{"formula": "monoclinic In2GaAl2AsSb4", "sg": "C2", "xc": "DFT-r2SCAN", "me* [m₀]": 0.06}
{"formula": "rhombohedral Zn3S2Se", "sg": "R3", "case": "substitutional In impurity at the Zn site (site 4 of 4), 1/12 substitution", "xc": "DFT (LDA)", "remark": "doubtful: the moment doesn't fit the electron count, so bands are partly filled on this k-mesh", "calculated largest gap near EF [eV]": 0.973, "calculated ε(lowest unoccupied) − ε(highest occupied) [eV]": 0.000}
{"formula": "orthorhombic nickel monosilicide", "sg": "Pmmn", "case": "(100) surface, d_slab = 13.3 Å", "xc": "DFT-PBEsol", "surface energy per unit area [J/m²]": 1.77}
{"formula": "orthorhombic Cd3SSeTe", "sg": "Imm2", "case": "(100) surface, d_slab = 6.6 Å", "xc": "DFT-PBE", "surface energy per unit area [J/m²]": 0.27}